{"compound": "CaTi3Bi4", "space_group": "Fmmm", "system": "W substituting for Ca, 1 in 4", "method": "r2SCAN+rVV10", "density of states within about 0.4 eV of the Fermi level [states/eV per atom]": 0.498}